crystal, symmetry, case, theory, remark, result
reaction MoCp(CO)2(NO)* → Mo(cyclo[CCHCHCHCH])(CO)2(NO)* + H* on Mo(110) precovered with 4.6 NH per nm², -, 1.75 nm² surface supercell, harmonic transition-state theory on rev-vdW-DF2, "this method missed its lab check on clean surfaces' barriers; an adsorbed state may be short-lived; the barrier may be far too high, as the path may not begin at the reactant's lowest pose; may be too fast, as any rise to the separated fragments isn't counted", log10 of the forward rate constant in s⁻¹ (200 °C) 2.2; log10 of the forward rate constant in s⁻¹ (300 °C) 4.2; log10 of the forward rate constant in s⁻¹ (400 °C) 5.6
gas-phase reaction CH2CCHCHCHCCH → CH2CCHCCCCH + H2, -, -, optB88-vdW//PBE0-D3(BJ), not checked against measurements, reaction enthalpy at 298 K 159.8 kJ/mol
bare GaAs (110) substrate, -, "C atom (bonded to O and 2 C; one of 2 alike) of intact adsorbed acetylacetone (enol), adsorbed at an areal density of 0.74/nm²", HSE06 ΔSCF on r²SCAN+rVV10 geometries, "not checked against measurements; less sure, as electrons probably drifted into a level that the hole pulls down", "core-level C 1s binding-energy shift (relative to C bonded to O and 2 C in gaseous Hacac, C-O 1.25 Å, C-C 1.43 to 1.50 Å) -0.83 eV"
"indium gallium oxide (amorphous, 1 In per 2 Ga)", -, "In atom (bonded to 5 O; 2.55 Å from the defect) at an O vacancy with one H 3.6 Å away (charge -1; as H on metal; the missing O was bonded to 1 In and 2 Ga; the metals nearest to the vacant site are In at 1.5 Å, Ga at 1.7 Å, In at 2.5 Å, Ga at 3.0 Å and Ga at 3.3 Å)", r2SCAN meta-GGA, "not checked against measurements; a learned potential made the glass; metals trap two of the electrons, and in HSE06 such forms are almost never as stable as charge +1; without the cell's charged background, about 0.2 eV higher per unit of positive charge; with the core hole its sign may differ", initial-state In 1s binding-energy shift (relative to its element's mean in the defect-free film) 0.75 eV; initial-state In 1s binding-energy shift (relative to the same atom without the defect) 0.46 eV
cubic In₂O₃, -, "germanium at the indium position adjacent to zinc at the indium position, charge +1, spin 1/2, on the In site with 6 O at a mean 2.18 Å and the In site with 6 O at a mean 2.19 Å, about C1 symmetry, nucleus: In with 6 O at 2.16 to 2.26 Å, 2.26 Å from the atom with the most spin", PBEsol on HSE06 geometries, "a lower, rearranged state exists", quadrupole coupling eQVzz/h of ¹¹⁵In 149 MHz; net spin on the atom (in its Voronoi cell) -0.002 electrons
Ru, "Fm-3m, cubic", "cleavage fracture on (311) planes, fracture between adjacent planes of atoms initially 1.14 Å apart", PBEsol on rescaled r²SCAN geometries, not checked against measurements; may be of another magnetic state, "relaxed work of separation (both faces together, in the 1×1 cell) 6.86 J/m²; rigid work of separation (both faces together, unrelaxed) 7.24 J/m²; peak traction (in rigid separation, estimated at r2SCAN's peak opening) 42.6 GPa"
anatase (TiO₂), -, "cobalt at the titanium position, net magnetization 2 μB (q = +1), 1 μB (q = 0)", HISS, the same atoms are lower as another defect, mass-weighted displacement ΔQ between the charge states (+1/0) 2.59 amu^½ Å; largest displacement of an atom between the charge states (+1/0) 0.28 Å
Zn on Ni's site in amorphous Ni55W45, -, mean over sites, RPBE on r²SCAN geometries, not checked against measurements; a learned potential made the glass; some hops end in hardly any well; only 1 site gave a value; sites were chosen for an easy hop of the host's atom, barrier to hop into a neighbouring Ni vacancy 1.58 eV
"single F atom on free-standing monolayer 1H-WS₂ with two S vacancies, one per face, as close together as possible", -, -, transition-state theory on HSE06-D3(BJ) on r²SCAN+rVV10 geometries, "not checked against measurements; bonds of the sheet break open; only between two bound sites, not for getting free; rough, by a factor of ten or more; no tunnelling", "log10 of the rate of crossing the barrier through the sheet in s⁻¹ (from where it lands, 25 °C) -32.8; log10 of the rate of crossing the barrier through the sheet in s⁻¹ (from where it lands, 400 °C) -7.4"
bixbyite Y₂O₃, -, "hafnium at the yttrium position adjacent to nitrogen at the oxygen position, lowest formation energy configuration for each q", r2SCAN meta-GGA, the supercell may bias an open shell's anisotropy; not checked against measurements, "slope of the formation energy with tensile biaxial strain in the (001) plane (charge +1, Fermi level at the valence band top, minimum over orientations) 47 meV/%; slope of the formation energy with tensile biaxial strain in the (001) plane (charge +1, Fermi level at the valence band top, maximum over orientations) 54 meV/%; slope of the formation energy with tensile strain under uniaxial stress along [110] (charge +1, Fermi level at the valence band top, minimum over orientations) 0 meV/%; slope of the formation energy with tensile strain under uniaxial stress along [110] (charge +1, Fermi level at the valence band top, maximum over orientations) 37 meV/%"
Si(001)-2×1 with adsorbed H on all spectator sites, -, "band of the umbrella of SiH3 bonded to Si (one mode per cell) at the reacting site after the step SiH3CH3(g) → SiH3* + CH3* (at the two atoms of one dimer (bare Si and bare Si)), 2.4 nm² supercell", r²SCAN+rVV10, the product may have lower forms, harmonic wavenumber 859 cm-1; harmonic wavenumber with D in place of H 641 cm-1
a single Mo adatom on Pt(111) under 3% of biaxial compression, -, -, r²SCAN+rVV10, functionals disagree on its spin, distance to the nearest Pt atom (at its lowest site) 2.50 Å; height above the clean surface's outermost atom (at its lowest site) 2.02 Å; Bader charge (at its lowest site) 0.92 e; magnitude of its Hirshfeld spin moment (at its lowest site) 2.74 μB; energy in the hcp hollow less that in the fcc hollow 0.033 eV